Calculated properties

When Li substituting for Zn in Ag3ZnIn3 (P63/mmc) (1 in 4) is calculated with HSEsol (remark: doubtful), the density of states within about 0.4 eV of the Fermi level is 0.283 states/eV per atom.

When Pd-site Zr in B20 AlPd (1/16 substitution) is calculated with HSE06, the density of states within about 0.4 eV of the Fermi level is 0.201 states/eV per atom.